Q: What does r2SCAN give for beta1-Cu3Al (space group Fm-3m)?
A: The density of states within about 0.4 eV of the Fermi level is 0.263 states/eV per atom.

Task: estimate the SOGGA result for a neutral Pt-site vacancy (V_Pt) (next to 8 Ni and 4 Pt) in monoclinic Fe-Pt-Ni compound Fe2Pt5Ni5 (space group C2/m) (periodic cell with 36 atoms).
Answer: density of states within about 0.4 eV of the Fermi level 1.215 states/eV per atom, spin polarisation near the Fermi level -39.03 %, net spin moment of the cell 32.96 μB and largest spin moment on one atom 3.008 μB

Q: What does HSE06 give for the (11-20) surface of Ru3Ni (space group P-6m2) (6.7 Å film)?
A: The computed band gap is 0.00 eV.

Task: estimate the HSE06 result for the (001) facet of cubic thallium astatide (TlAt) (space group Fm-3m) (thickness t = 7.0 Å) (remark: doubtful: the k-points may have missed a band edge, or a crossing of bands).
Answer: computed smallest direct gap 2.933 eV

Q: What does AM05 give for Cu on the Co site (Cu_Co) (6-fold site) in hexagonal Co-Al compound Co2Al5 (space group P63/mmc) (substitution level 1/8)?
A: The density of states within about 0.4 eV of the Fermi level is 0.307 states/eV per atom.

Task: estimate the PBEsol result for monoclinic In2Ga3As3Sb2(010) (space group Cm) (thickness t = 4.2 Å).
Answer: surface energy 0.44 J/m²

Task: estimate the PBEsol result for orthorhombic Sc-Au compound ScAu3(001) (space group Pmmn) (thickness t = 10.0 Å).
Answer: surface energy 1.22 J/m²

Q: What does r²SCAN-L give for the (110) facet of orthorhombic beryllium cadmium selenide (BeCdSe2) (space group Pmc21) (thickness t = 13.5 Å)?
A: The ionization energy is 5.75 eV.

Q: What does vdW-DF-cx give for a Na-on-Sc substitution (site 3 of 3) in B-type Sc2O3 (space group C2/m, #12) (site fraction 1/12)?
A: The net spin moment of the cell is 1.995 μB and the largest spin moment on one atom is 0.505 μB.

Q: What does HSEsol give for cubic yttrium zirconium oxide (Y3ZrO) (space group Pm-3m)?
A: The density of states within about 0.4 eV of the Fermi level is 1.038 states/eV per atom.

Q: What does AM05 give for hexagonal magnesium titanium indium nitride (MgTi4InN2) (space group P-6m2)?
A: The density of states within about 0.4 eV of the Fermi level is 0.577 states/eV per atom.

Q: What does DSH give for monoclinic KHBrI (space group Pm)?
A: The computed widest gap near the Fermi level is 6.514 eV and the computed gap between filled and empty levels is 6.514 eV.

Task: estimate the r2SCAN result for monoclinic nickel molybdenum aluminum boride (Ni3MoAl2B4) (space group Cm).
Answer: formation energy -0.23 eV per atom

Task: estimate the r2SCAN result for Na on the K site (Na_K) in tetragonal KTiF2Cl2 (space group P4/mmm) (substitution level 1/4).
Answer: density of states within about 0.4 eV of the Fermi level 0.175 states/eV per atom, spin polarisation near the Fermi level 98.96 %, net spin moment of the cell 4 μB and largest spin moment on one atom 0.767 μB

Task: estimate the PBEsol result for Cu3AgAl3 (space group P1).
Answer: density of states within about 0.4 eV of the Fermi level 0.288 states/eV per atom, shear modulus (Hill average) 42.20 GPa, Young's modulus (Hill average) 113.6 GPa, highest zone-centre vibration of the computed cell 344.9 cm⁻¹, energy of mixing from Ag4Al3 and Cu4Al3 in the R3 structure 22.50 meV/atom and Poisson's ratio (Hill average) 0.346

Q: What does r²SCANh give for triclinic ordered MgAs0.5P3.5 (space group P1) (remark: doubtful: it includes the strain energy of another functional's geometry)?
A: The energy of mixing from MgP4 and MgAs4 in the P21/c structure is 11.27 meV/atom.

Q: What does PET-OMAD-S (machine-learned potential) give for the (100) surface of LaPdSb2 (space group P4/nmm) (6.7 Å film)?
A: The surface energy is 0.77 J/m².

Task: estimate the HSE06+D3(BJ) result for VPtS2Se2 (space group C2/m).
Answer: magnetic moment 0.19 μB per atom

Task: estimate the HSE06 result for Hf substituting for Ti in TiMoAuAl (space group Pmmm) (1 in 8).
Answer: density of states within about 0.4 eV of the Fermi level 0.433 states/eV per atom

Q: What does PBEsol give for Rh on the Ta site (Rh_Ta) in tetragonal ditantalum silicide (Ta2Si) (space group I4/mcm) (substitution level 1/16)?
A: The density of states within about 0.4 eV of the Fermi level is 0.579 states/eV per atom.

Task: estimate the r2SCAN result for trigonal CdZn3Se3Te(11-20) (space group P3m1) (thickness t = 6.2 Å).
Answer: ionization energy 5.87 eV

Task: estimate the GAM result for hexagonal W-Co compound WCo5(10-10) (space group P-62m) (thickness t = 15.1 Å).
Answer: magnetic moment 1.03 μB per atom

Task: estimate the MS-PBEl result for a sheet of monoclinic zirconium rhenium selenide (ZrReSe4) (space group C2/m) (1 layer thick) (remark: doubtful: the cells may differ in a second way, such as a distortion that only some of them made, so their differences needn't come from the stated change).
Answer: density of states within about 0.2 eV of the Fermi level 0.471 states/eV per atom

Q: What does PBEsol give for Ru on the Rh site (Ru_Rh) (next to 12 Rh) in cubic Ta-Rh compound TaRh7 (space group Fm-3m) (substitution level 1/28)?
A: The density of states within about 0.4 eV of the Fermi level is 0.978 states/eV per atom.

Task: estimate the r2SCAN result for the (11-20) facet of hexagonal scandium tantalum nitride (ScTaN2) (space group P63/mmc) (thickness t = 4.6 Å).
Answer: work function 3.51 eV

Q: What does r2SCAN give for monoclinic Pt-Pd-Au compound PtPd6Au2(100) (space group C2/m) (thickness t = 16.7 Å)?
A: The mean distance to the nearest neighbour is 2.736 Å, the distance between the film's outermost nuclei is 15.46 Å and the shortest distance between two atoms is 2.679 Å.

Task: estimate the r²SCAN+D3(BJ)-ATM result for a neutral S-site vacancy (V_S) in orthorhombic SrLaAuSTe2 (space group Cmcm) (36-atom host supercell, chemical potentials taken from the elemental phases).
Answer: formation energy 2.64 eV

Task: estimate the HISS result for a sheet of monoclinic hafnium zirconium titanium sulfide (HfZr2TiS8) (space group Pm) (1 layer thick).
Answer: electron affinity 5.30 eV

Q: What does r2SCAN give for orthorhombic Al4N3P (space group Cmc21)?
A: The computed widest gap near the Fermi level is 2.333 eV and the computed gap between filled and empty levels is 2.333 eV.

Task: estimate the r²SCAN+rVV10 result for Ni3Cu (space group P4/mmm).
Answer: volume 10.6 Å³ per atom

Q: What does r2SCAN give for a (101) film of BaCaAsF (thickness t ≈ 8 Å (ordered-cell indices), Pb substitution at the outermost Ca sites)?
A: The ionization energy is 3.81 eV.

Q: What does r2SCAN give for a neutral Y-site vacancy (V_Y) (site 1 of 2) in rhombohedral lanthanum yttrium selenide (LaY4Se5) (space group R-3m) (periodic cell with 30 atoms)?
A: The density of states within about 0.4 eV of the Fermi level is 0.443 states/eV per atom.